Simulation summary

At the r2SCAN level, a Ga atom (bonded to 4 O; 3.67 Å from the defect) at interstitial H (charge -1; as H on metal; nearest metals Zn at 1.6 Å, Zn at 1.7 Å, In at 3.2 Å, In at 3.4 Å and Zn at 3.4 Å) in amorphous InGaZnO4 of low density (5.53 g/cm³) (remark: not checked against measurements; a learned potential made the glass; usually not the lowest form at this charge; without the cell's charged background, about 0.2 eV higher per unit of positive charge; with the core hole its sign may differ) shows a Ga 1s binding energy shift in the initial-state approximation, relative to the Ga mean in the pristine film of -0.15 eV and a Ga 1s binding energy shift in the initial-state approximation, relative to the same atom without the defect of 0.07 eV.

According to r2SCAN, a Ga atom (bonded to 4 O; 3.59 Å from the defect) at an O vacancy (charge 0; the missing O was bonded to 1 In and 2 Ga; nearest metals Ga at 1.5 Å, Ga at 1.5 Å, In at 2.3 Å, Ga at 2.7 Å and Ga at 3.5 Å) in amorphous phase of In-Ga-Zn-O with 2:3:1 cation stoichiometry (remark: not checked against measurements; a learned potential made the glass; with the core hole its sign may differ) has a Ga 1s binding energy shift in the initial-state approximation, relative to the Ga mean in the pristine film of 0.05 eV and a Ga 1s binding energy shift in the initial-state approximation, relative to the same atom without the defect of 0.04 eV.

According to r2SCAN, a Ga atom (bonded to 4 O; to 5 O without the defect; 3.03 Å from the defect) at interstitial H (charge +1; as a hydroxyl; nearest metals In at 2.7 Å, In at 2.7 Å, In at 2.7 Å, Ga at 3.0 Å and In at 3.3 Å) in amorphous In-Ga oxide (In:Ga = 1:1) (remark: not checked against measurements; a learned potential made the glass; without the cell's charged background, about 0.2 eV higher per unit of positive charge; with the core hole its sign may differ) has a Ga 1s binding energy shift in the initial-state approximation, relative to the Ga mean in the pristine film of -0.06 eV and a Ga 1s binding energy shift in the initial-state approximation, relative to the same atom without the defect of 0.07 eV.

According to r2SCAN, a Ga atom (bonded to 4 O; 3.64 Å from the defect) at interstitial H (charge -1; as H on metal; nearest metals Zn at 1.8 Å, In at 1.8 Å, Ga at 2.6 Å, Zn at 2.9 Å and Zn at 3.0 Å) in amorphous phase of In-Ga-Zn-O with 1:3:2 cation stoichiometry (remark: not checked against measurements; a learned potential made the glass; usually not the lowest form at this charge; without the cell's charged background, about 0.2 eV higher per unit of positive charge; with the core hole its sign may differ) has a Ga 1s binding energy shift in the initial-state approximation, relative to the Ga mean in the pristine film of 0.06 eV and a Ga 1s binding energy shift in the initial-state approximation, relative to the same atom without the defect of -0.03 eV.

At the r2SCAN level, a Ga atom (bonded to 5 O; 3.49 Å from the defect) at interstitial H (charge -1; as H on metal; nearest metals Ga at 1.6 Å, Ga at 2.1 Å, Zn at 2.9 Å, Ga at 3.2 Å and Ga at 3.2 Å) in amorphous phase of In-Ga-Zn-O with 2:1:2 cation stoichiometry (remark: not checked against measurements; a learned potential made the glass; usually not the lowest form at this charge; without the cell's charged background, about 0.2 eV higher per unit of positive charge; with the core hole its sign may differ) shows a Ga 1s binding energy shift in the initial-state approximation, relative to the Ga mean in the pristine film of -0.27 eV and a Ga 1s binding energy shift in the initial-state approximation, relative to the same atom without the defect of 0.06 eV.

At the r2SCAN level, a Ga atom (with a share of the trapped electrons; neighbours O at 1.88, 1.90 and 1.92 Å; nearest metal In at 2.58 Å; 1.55 Å from the defect) at an O vacancy holding one H (charge -1; as H on metal; the missing O was bonded to 1 In and 3 Zn; nearest metals Ga at 1.5 Å, In at 1.8 Å, Zn at 2.5 Å, Zn at 2.6 Å and Zn at 3.3 Å) in amorphous In-Ga-Zn oxide (In:Ga:Zn = 1:1:4) (remark: not checked against measurements; a learned potential made the glass; metals trap two of the electrons, and in HSE06 such forms are almost never as stable as charge +1; without the cell's charged background, about 0.2 eV higher per unit of positive charge; with the core hole its sign may differ) shows a Ga 1s binding energy shift in the initial-state approximation, relative to the Ga mean in the pristine film of 0.20 eV and a Ga 1s binding energy shift in the initial-state approximation, relative to the same atom without the defect of 0.22 eV.

At the r2SCAN level, a Ga atom (bonded to 4 O; 3.41 Å from the defect) at an O vacancy holding two H (charge +2; as one H on metal and a hydroxyl; the missing O was bonded to 1 In and 3 Zn; nearest metals In at 2.0 Å, Zn at 2.1 Å, Zn at 2.3 Å, Zn at 2.8 Å and Zn at 3.1 Å) in amorphous phase of In-Ga-Zn-O with 3:1:1 cation stoichiometry (remark: not checked against measurements; a learned potential made the glass; without the cell's charged background, about 0.2 eV higher per unit of positive charge; with the core hole its sign may differ) shows a Ga 1s binding energy shift in the initial-state approximation, relative to the Ga mean in the pristine film of 0.08 eV and a Ga 1s binding energy shift in the initial-state approximation, relative to the same atom without the defect of -0.04 eV.

At the r2SCAN level, a Ga atom (neighbours O at 1.80, 1.81, 1.93 and 1.99 Å; nearest metal Zn at 2.96 Å; 2.63 Å from the defect) at interstitial H (charge +1; as a hydroxyl; nearest metals In at 2.6 Å, Ga at 2.6 Å, In at 2.7 Å, Ga at 2.7 Å and Ga at 3.0 Å) in amorphous phase of In-Ga-Zn-O with 2:2:1 cation stoichiometry (remark: not checked against measurements; a learned potential made the glass; without the cell's charged background, about 0.2 eV higher per unit of positive charge; with the core hole its sign may differ) shows a Ga 1s binding energy shift in the initial-state approximation, relative to the Ga mean in the pristine film of 0.93 eV and a Ga 1s binding energy shift in the initial-state approximation, relative to the same atom without the defect of 0.69 eV.